Computed values

At the r2SCAN+rVV10 level, a lone Ge adatom on Cl/Si(111) with every first-layer Si atom bearing one Cl (remark: the adatom is metastable, as it's lower once it enters or rearranges the surface) shows a distance to the nearest Cl atom (at its lowest site) of 2.64 Å, a height above the clean surface's outermost atom (at its lowest site) of 0.48 Å and a magnitude of its Hirshfeld spin moment (at its lowest site) of 0.00 μB.